O(2×1)/Mo(110) with threefold-hollow adsorption at θ_O = 0.5, surface Mo atom (bonded to O, H and 10 Mo; 1.2 Å below the adsorbate-free surface's top heavy atom; one of 2 alike) beside adsorbed atomic H, coverage 0.89 per nm² by r2SCAN ΔSCF on r2SCAN+rVV10 geometries => Mo 3d5/2 core-electron binding energy (CEBE) from EF on a scale anchored to one measured line 228.06 eV, Mo 3d5/2 chemical shift referenced to the substrate's own Mo 3d5/2 line 0.16 eV, initial-state part of BE(Mo 3d5/2) − BE(substrate Mo 3d5/2) 0.28 eV, screening component of the substrate-referenced molybdenum 3d5/2 binding-energy shift -0.12 eV